First-principles data

Within rev-vdW-DF2//r2SCAN+rVV10, Ge(100)-(2×1) with one OH and one H on each dimer, all OH on the same side of the dimer row, after replacing 0.8 OH per nm² by Cl (cell area 1.28 nm²) (remark: r2SCAN+rVV10 missed its lab check on level shifts) is found to have a shift of the vacuum level from the unmodified surface (against the potential deep in the slab) of 0.28 eV.

Within r2SCAN meta-GGA, an O vacancy with added N near the interface of amorphous Al2O3 on amorphous InGaZnO4 (1.2 Å into the amorphous Al2O3 from interface 1) (remark: one site in one model; includes a wider rearrangement of the stack; a lower state of another sort isn't counted; a lower structure may be missing; the passivant doesn't stay bonded at the defect; an unsure charge correction; not checked against measurements) is found to have a binding energy (positive if bound) relative to a free N atom (Fermi level at the VBM of amorphous InGaZnO4) of 2.67 eV.